Calculated properties

rev-vdW-DF2 run on Cu(111) with adsorbed BH₂OC(CF₃)(CHC(CF₃)(O)) (remark: some starts fell apart, so it may be short-lived) finished: r_max(O–C), adsorbate-internal bonds = 1.46 Å, longest C–C bond in the adsorbed species = 1.54 Å, r_max(C–F), adsorbate-internal bonds = 1.36 Å
rev-vdW-DF2 run on Cu(hfac)2 adsorbed on Al-terminated θ-CuAl2(001) precovered with 2.7 C2H5 per nm², 1.83 nm² cell, hfac: hexafluoroacetylacetonate (remark: the surface itself rearranges; it may split as it lands) finished: r_max(O–C), adsorbate-internal bonds = 1.49 Å, longest C–C bond in the adsorbed species = 1.53 Å, r_max(C–F), adsorbate-internal bonds = 1.42 Å